an extra Ni atom in amorphous SiBCN with 8% H, mean over cells' lowest sites
functional: DD-PBE0 on r2SCAN geometries
remark: not checked against measurements; the glass is a bond-switching model; the guest binds to a flaw of the glass in some cells; charge or spin leaves the guest in some cells; an electronic state is unsure; this method may prefer other sites
transition level ε(2+/+) measured from the VBM: 1.85 eV

amorphous gallium zinc oxide with an atomic Ga:Zn ratio of 5:1, Ga atom (bonded to 4 O at 1.80 to 1.88 Å) (the higher in coupling of 2 such), defect-free, melt-quenched sample 7
functional: HSE06 on r2SCAN geometries
remark: such values missed their lab check; a learned potential made the glass
nuclear quadrupole coupling constant C_Q of ⁷¹Ga: 14.1 MHz

diffusive transport of hydrogen in the bulk of tungsten
functional: RPBE
remark: the same calculation in r2SCAN missed its lab check
hopping barrier of interstitial H: 0.20 eV

Ge-Ge bond oxidation by HO2⁻ in water (Ge cluster model GeH2(GeH3)-GeH3), one-step oxidation pathway at c_etchant = 1 M, model with 6 additional explicit H₂O
functional: r2SCAN-D4/SMD//B3LYP-D4
remark: this method missed its lab check; ωB97M-V's barriers for Ge and SiGe are far above those from measured etch rates
Gibbs free energy barrier at 25 °C (largest rise from the reactants or any preceding minimum): 85.3 kJ mol⁻¹
base-10 logarithm of the per-bond Eyring rate in s⁻¹ at 25 °C and an etchant concentration of 1 mol L⁻¹: -2.1